| Compound | Symmetry | Case | Functional | Remark | Isotropic ⁶⁹Ga hyperfine coupling a [MHz] | Axial ⁶⁹Ga hyperfine coupling b (A∥ = a + 2b) [MHz] |
|---|---|---|---|---|---|---|
| wurtzite GaN | P63mc | Al on Ga's site next to a vacancy of Ga, charge -2, spin 1/2, about C1 symmetry, nucleus: Ga with 4 N at 1.92 to 1.95 Å, 1.93 Å from the atom with the most spin | PBEsol on HSE06 geometries | the isotropic part lacks core polarization | -72.1 | 2.93 |